a shorted capacitor of wurtzite Ga0.67Sc0.33N (0001) between Ta(110) electrodes, 8 cation planes thick, ordered alloy with zigzag chains of the rarer cation, bcc Ta strained to fit the film, single domain, at the interface that the polarization points toward
functional: r²SCAN+rVV10
remark: not checked against measurements; the electrode is strained by up to 6.4%; an interface reacted; the film reconstructed here
areal density of contacts from the film's N to the electrode's Ta: 28.2 per nm²
shortest length of contacts from the film's N to the electrode's Ta: 2.03 Å
mean length of contacts from the film's N to the electrode's Ta: 2.23 Å
areal density of contacts from the film's Ga to the electrode's Ta: 25.8 per nm²
shortest length of contacts from the film's Ga to the electrode's Ta: 2.66 Å
mean length of contacts from the film's Ga to the electrode's Ta: 2.88 Å